Computed values

* CaPdBi2 (space group P4/nmm, tetragonal): r2SCAN, with independent particles film's extinction coefficient k at 193 nm 1.65, film's refractive index n at 193 nm 1.50, thickness for an optical density of 3 at 193 nm 66 nm